Computed values

Crystal & Symmetry & System & Theory & Remark & Result \\
\hline
interstitial H in amorphous InGaZnO4 of low density (5.53 g/cm³) & - & mean over sites & DFT-HSE06 & a learned potential made the glass; not checked against measurements; the RPA puts such levels lower in energy & charge transition level ε(+1/-1) below the CBM with the -1 state restricted to the hydride -0.70 eV \\
formation of the SnF$_{2}$Cl⁺/F⁻ ion pair in electron collisions with free SnF$_{3}$Cl molecules & - & - & PBE0-D3(BJ)//ωB97X-D3(BJ) & not checked against measurements & thermodynamic threshold energy at 0 K 10.73 eV \\
pyrrole adsorbed on diamond(100)-(2×1), with one H on each dimer atom & - & not dissociated, surface concentration 0.99E14 cm-2 & HSE06-D3//r²SCAN+rVV10 & not checked against measurements & adsorption energy (negative if bound) -0.37 eV \\
hydroxylated monoclinic HfO2(-111), with 2.3 terminal OH and 2.3 bridging OH per nm² & - & O atom (bonded to Ru; one of 2 alike) of intact adsorbed RuO4, coverage 0.76 per nm² & HSE06 ΔSCF on r²SCAN+rVV10 geometries & not checked against measurements; less sure, as electrons probably drifted into a level that the hole pulls down & O 1s core-electron binding energy shift (ΔCEBE) relative to O bound to Ru in an isolated RuO$_{4}$ molecule -2.98 eV \\
gas-phase ion-pair formation e⁻ + Si(NMe2)3 → Si(NMe2)2⁺ + NMe2⁻ + e⁻ & - & - & B2GP-PLYP-D3(BJ)//ωB97X-D3(BJ) & not checked against measurements & thermodynamic threshold energy at 0 K 8.94 eV \\
gaseous Mo(Me-amd) & - & name: (N,N'-dimethylacetamidinato)molybdenum & binary-encounter-Bethe (BEB) theory on Hartree-Fock orbitals with an ωB97M-V threshold & not checked against measurements; Hartree-Fock's electronic state may differ from DFT's & peak electron-impact TICS 19.7 Å²; electron energy at the ionization cross section maximum 72 eV \\
EtNH2 adsorbed on bare Co(0001) & - & not dissociated, surface concentration 1.19E14 cm-2 & r²SCAN+rVV10 & - & shortest interfacial N-Co bond, adsorbate N to substrate Co 2.09 Å; largest change in C-N bond length on adsorption 0.017 Å \\
amorphous TiO2 with 4.1 OH per nm² & - & inhibitor layer of trimethoxy(propyl)silane (bound by Si(nPr)(OMe)3 + H* → SiC5H13O2* + CH4O), 1.46 nm² cell & HSE06-D3(BJ)//r²SCAN+rVV10 & r2SCAN+rVV10 missed its lab check on layers' densities and losses; one patch of a glass that a learned potential made; sensitive to the site & ΔE$_{rxn}$ per added molecule, 0 → 0.7 nm⁻² -1.37 eV; ΔE$_{rxn}$ per added molecule, 0.7 → 1.4 nm⁻² -1.16 eV; ΔE$_{rxn}$ per added molecule, 1.4 → 2 nm⁻² -0.77 eV; ΔE$_{rxn}$ per added molecule, 2 → 2.7 nm⁻² -0.37 eV \\
hexagonal Si$_{2}$V & P6$_{2}$22 & V-rich by 0.2 at.% & r²SCAN + transition-state theory with r²SCAN vibrations & this method missed its lab check on diffusion in compounds; leaves out a mechanism that could be faster; a lower path may exist & local Arrhenius slope −k$_{B}$ ∂ln D/∂(1/T) at 300 °C for net-transport, non-tracer D of Si along c 2.28 eV; log₁₀(D$_{c}$ / cm² s⁻¹) for net Si transport at 100 °C (non-tracer) -33.0; log₁₀(D$_{c}$ / cm² s⁻¹) for net Si transport at 300 °C (non-tracer) -22.3; log₁₀(D$_{c}$ / cm² s⁻¹) for net Si transport at 400 °C (non-tracer) -19.3; Arrhenius pre-exponential term for net Si transport diffusivity along [001], not tracer diffusivity 0.006 cm²/s; V$_{a}$ of D_Si parallel to the c-axis (net-transport diffusivity, not tracer) 0.89 atomic volumes \\
the aqueous cleavage of the Si-N bond of SiF3-NH2 (a cluster model of silicon nitride) by HF with H3O⁺ & - & 3 further explicit waters, etchant at 1 mol/L, its parts already together, an alternative to the lowest path found, associative path & r²SCAN-D4/SMD//B3LYP-D4 & this method missed its lab check; ωB97M-V's Si-N barriers are far below those from measured etch rates & ΔG‡ at 25 °C (maximum rise in G from the reactants or any prior minimum) 73.9 kJ mol⁻¹ \\
amorphous Ta$_{2}$O$_{5}$ surface with an OH density of 4.7 nm⁻² & - & reaction Ru(tmm)(CO)3 → Ru(tmm)(CO)2* + CO (Ru(tmm)(CO)3 = tricarbonyl(trimethylenemethane)ruthenium) at a full inhibitor layer of bis(dimethylamino)dimethylsilane (bound by SiMe2(NMe2)2 + H* → SiC4H12N* + C2H7N; 3.1 per nm²), less one molecule per cell,, lateral cell area: 1.27 nm² & ωB97M-V//r²SCAN+rVV10 & not checked against measurements; one patch of a glass that a learned potential made; other bonds change too; the slab has a lower form & ΔE$_{TS}$ (vs. separated reactants) 1.04 eV; E$_{a}$ from the adsorbed state 1.60 eV; transition-state destabilization by the inhibitor (positive if raised), inhibited minus uninhibited surface at their respective best sites 0.40 eV; reaction energy before product desorption, relative to the separated reactants 0.63 eV; E(separated products) − E(separated reactants) 0.83 eV \\
amorphous La2O3 on amorphous SiO2 & - & O atom (bonded to 2 Si at 1.67 Å and 1 La at 2.76 Å; 2.5 Å into the amorphous SiO2 from the interface) in a stack & HSE06 ΔSCF & atoms' shifts narrowly missed their lab check; one small model of the interface; includes this model's interface dipole & O 1s core-level shift with respect to the mean binding energy in the a-La$_{2}$O$_{3}$ interior 4.36 eV \\